crystal; space group; case; theory; remark; isotropic ²⁷Al hyperfine coupling a [MHz]; axial ²⁷Al hyperfine coupling b (A∥ = a + 2b) [MHz]
alpha-Al2O3; R-3c; arsenic substitutional on aluminum, charge +1, spin 1/2, about C3 symmetry, nucleus: Al with 6 O at 1.83 to 2.02 Å, 2.73 Å from the atom with the most spin; HSE06 hybrid DFT; "this charge is never the stable one; the isotropic part lacks core polarization"; -2.74; 0.55